Calculated properties

When the reaction O-Sb(NMe2)2* + H2O → O-Sb(NMe2)(OH)* + HNMe2 (co-reactant's ligand exchange; following O-H* + Sb(NMe2)3 → O-Sb(NMe2)2* + HNMe2; the grafted Sb is bonded to one O of the surface) on α-cristobalite SiO2(101) surface with a single-silanol density of 4.9 nm⁻² (1.63 nm² surface cell) is calculated with r2SCAN+rVV10 (remark: this method missed its lab check on barriers; a higher saddle may lie on the way; other bonds change too; the saddle covers only a later part of the step), the energetic span δE, max(E_j − E_i) with state j after state i, desorption included is 0.45 eV.